Calculated properties

Within GGA-PBEsol, FeLa2O4 (Fmmm, No. 69) (remark: not the ground state) is found to have an enthalpy of formation of -2.72 eV/atom. Ag5Ca (P6/mmm, No. 191) was studied in GGA-PBEsol, where its enthalpy of formation equals -0.16 eV/atom.